Formula; Symmetry; Theory; Fraction of the scattering of heat-carrying phonons arising from four-phonon (4ph) processes in an HSE06 Boltzmann transport calculation at 300 K [%]; Mean free path above which phonons carry half of the heat at 300 K (Boltzmann transport, HSE06) [nm]
yttrium telluride (Y2Te5); Cmcm, #63; HSE06+D3; 7.9; 12.0